r2SCAN+rVV10 predicts that a C atom (in C8H26N4Zr; bonded to 3 H and N; one of 8 alike) of reacted Zr(NMe2)4 (turned into C8H26N4Zr (with H2 from the slab, on O)) on hydroxylated monoclinic HfO2(-111), with 2.3 terminal OH, 2.3 bridging OH and 2.3 H2O per nm² (coverage 0.76 per nm²) (remark: other products may be lower) has a shortest C–H bond length of 1.09 Å, a longest C–H bond of 1.10 Å, a length of the C–N bond of 1.47 Å and a height above the topmost non-hydrogen atom of the adsorbate-free surface of 1.6 Å.

r2SCAN+rVV10 predicts that a C atom (bonded to 2 H, N and C; one of 4 alike) of intact adsorbed SiH2(NEt2)2 on dehydrated amorphous SiO₂ surface exposing strained silicon atoms and bearing 1.4 free OH groups per square nanometer (coverage 0.69 per nm²) (remark: one small patch, and a learned potential made the glass; the surface is metastable, as it has a lower form; at best metastable, as a reacted form is lower) has a shortest C–H bond length of 1.09 Å, a longest C–H bond of 1.10 Å, a length of the C–N bond of 1.47 Å, an internuclear distance of the carbon-carbon bond of 1.52 Å and a height above the topmost non-hydrogen atom of the adsorbate-free surface of 2.3 Å.

r2SCAN+rVV10 gives a C atom (bonded to 2 H, C and Zn, and to W of the surface) of intact adsorbed ZnEt2 on bare W(110) (coverage 0.88 per nm²) (remark: at best metastable, as a reacted form is lower) a shortest C–H bond length of 1.10 Å, a longest C–H bond of 1.12 Å, an internuclear distance of the carbon-carbon bond of 1.52 Å, a length of the C–Zn bond of 2.25 Å, a C–W bond length to the surface of 2.34 Å and a height above the topmost non-hydrogen atom of the adsorbate-free surface of 2.4 Å.

r2SCAN+rVV10 gives a C atom (bonded to 2 H, O and C) of intact adsorbed EtOH on AlN(0001) surface with three F atoms per four surface Al atoms (coverage 1.00 per nm²) (remark: the slab has an unscreened polarization field; a bond of the surface opens) a shortest C–H bond length of 1.08 Å, a longest C–H bond of 1.09 Å, a length of the C–O bond of 1.48 Å, an internuclear distance of the carbon-carbon bond of 1.50 Å and a height above the topmost non-hydrogen atom of the adsorbate-free surface of 1.4 Å.